{"formula": "low-density a-InGaZnO4 (ρ = 4.75 g/cm³)", "case": "O atom (neighbours Zn at 2.02 Å (which has 3 O), Zn at 2.08 Å (3 O), In at 2.16 Å (5 O), In at 2.16 Å (5 O); 2.65 Å from the defect) at an O vacancy holding two H (charge +1; as two H on metals; the missing O was bonded to 1 In and 3 Zn; nearest metals Zn at 1.8 Å, In at 2.0 Å, Zn at 2.1 Å, Zn at 3.0 Å and Zn at 3.1 Å)", "xc": "r²SCAN", "remark": "a learned potential made the glass; the structure isn't a minimum in HSE06; this form is never the stable one in HSE06", "net s spin on the atom (in its PAW sphere) [electrons]": 0.001, "net p spin on the atom (in its PAW sphere) [electrons]": 0.029}